Calculations on Rh2PdSn (space group Fm-3m) with r2SCAN meta-GGA yield a formation enthalpy of -0.27 eV per atom.
Calculations on La3As2O (space group #62) with r2SCAN+rVV10 yield a formation enthalpy of -2.23 eV per atom.
With r2SCAN+rVV10, we obtain for Pu2BrCl4 (space group #166) a formation enthalpy of -2.33 eV per atom.
With r2SCAN meta-GGA, we obtain for V5Mo4Ni (space group #123) a formation enthalpy of -0.10 eV per atom.
With r2SCAN+rVV10, we obtain for Ag3TaTe4 (space group #215) a formation enthalpy of -0.21 eV per atom.
Calculations on K2LiGeCl5 (space group #36) with r2SCAN+rVV10 yield a formation enthalpy of -1.76 eV per atom.
With r2SCAN meta-GGA, we obtain for CaFe2Si2B (space group #123) a formation enthalpy of -0.30 eV per atom.
Calculations on SrRhIrB2 (space group #119) with r2SCAN meta-GGA yield a formation enthalpy of -0.64 eV per atom.
With r2SCAN+rVV10, we obtain for C20H16N4O16Pr2 (space group P-1) a formation enthalpy of -0.88 eV per atom.
With r2SCAN meta-GGA, we obtain for Mg4Ag (space group #139) a formation enthalpy of -0.08 eV per atom.
Calculations on Li3NiFe3O8 (space group R-3m) with r2SCAN+U yield a formation enthalpy of -1.69 eV per atom.
With r2SCAN+U, we obtain for Ba3CoSn2O9 (space group P-3m1) a formation enthalpy of -2.26 eV per atom.
Calculations on KBe2P3O10 (space group #15) with r2SCAN meta-GGA yield a formation enthalpy of -2.62 eV per atom.
Calculations on YbNiGa2 (space group #63) with r2SCAN meta-GGA yield a formation enthalpy of -0.60 eV per atom.
Calculations on Ba3TeO6 (space group #225) with r2SCAN meta-GGA yield a formation enthalpy of -2.44 eV per atom.
Calculations on BaSrZn (space group #123) with r2SCAN meta-GGA yield a formation enthalpy of -0.14 eV per atom.
With r2SCAN meta-GGA, we obtain for Au5Zn2In (space group #65) a formation enthalpy of -0.17 eV per atom.
Calculations on K3PaPu2Te6 (space group #12) with r2SCAN+rVV10 yield a formation enthalpy of -1.38 eV per atom.
With r2SCAN+rVV10, we obtain for CsLaMgI6 (space group P312) a formation enthalpy of -1.53 eV per atom.
With r2SCAN meta-GGA, we obtain for CsLaW2O8 (space group #15) a formation enthalpy of -2.76 eV per atom.
With r2SCAN+rVV10, we obtain for C6H4CuN2O10 (space group #15) a formation enthalpy of -0.56 eV per atom.
Calculations on LaPtAg2 (space group #63) with r2SCAN meta-GGA yield a formation enthalpy of -0.56 eV per atom.
Calculations on CoNi3Cu (space group #160) with r2SCAN meta-GGA yield a formation enthalpy of 0.02 eV per atom.
Calculations on Zr3Co2Zn (space group P4/mmm) with r2SCAN meta-GGA yield a formation enthalpy of -0.31 eV per atom.